Calculated properties

Calculations on Mg on In's site next to Mo on In's site in bixbyite In2O3 (Ia-3) (charge +1, spin 1/2, on the In site with 6 O at a mean 2.18 Å and the In site with 6 O at a mean 2.19 Å, about C1 symmetry, nucleus: Mg with 5 O at 2.04 to 2.18 Å, part of the defect, 3.45 Å from the atom with the most spin) with PBEsol on HSE06 geometries yield a C_Q(²⁵Mg) of 7.71 MHz and a net unpaired spin inside the atomic Voronoi polyhedron of 0.001 electrons.

Calculations on Cu at the Zn position adjacent to Mg at the Zn position in zinc oxide (charge +1, spin 1, about C1 symmetry, nucleus: Mg with 4 O at 1.95 to 1.97 Å, part of the defect, 3.29 Å from the atom with the most spin) with HSE06 yield a C_Q(²⁵Mg) of 2.96 MHz, a η of 0.63 and a net unpaired spin inside the atomic Voronoi polyhedron of -0.001 electrons.

With DD-PBE0 on HSE06 geometries, we obtain for Li at the Mg position adjacent to a missing Mg atom in magnesium oxide (charge -1, spin 1, about C2v symmetry, nucleus: Mg with 6 O at 2.02 to 2.20 Å, 2.2 Å from the atom with the most spin, mean of 2 alike) a C_Q(²⁵Mg) of 7.03 MHz and a net unpaired spin inside the atomic Voronoi polyhedron of 0.013 electrons.

Calculations on Mg at the Hf position adjacent to W at the Hf position in ordered Hf0.5Zr0.5O2 (Pc, #7) (polar orthorhombic phase, Hf and Zr in alternate (001) planes, charge -1, spin 1/2, about C1 symmetry, nucleus: Mg with 6 O at 2.07 to 2.26 Å, part of the defect, 3.64 Å from the atom with the most spin) with PBEsol on HSE06 geometries (remark: the sign means little, as η is near 1) yield a C_Q(²⁵Mg) of -4.46 MHz.

Calculations on a substitutional Mg atom adjacent to interstitial C in diamond (carbon) (charge -1, spin 1/2, about Cs symmetry, nucleus: Mg with 11 C at 1.88 to 2.58 Å, part of the defect, 3.57 Å from the atom with the most spin) with PBEsol on HSE06 geometries yield a C_Q(²⁵Mg) of 19.0 MHz and a net unpaired spin inside the atomic Voronoi polyhedron of 0.002 electrons.